First-principles data

formula & symmetry & system & functional & surface energy [J/m2] \\
\hline
HfTa2ReOsB2 & Amm2 & (106) surface & r2SCAN & 3.08 \\
monoclinic Y4ZrRu2N & C2/c, no. 15 & (10-1) face & r2SCAN & 1.41 \\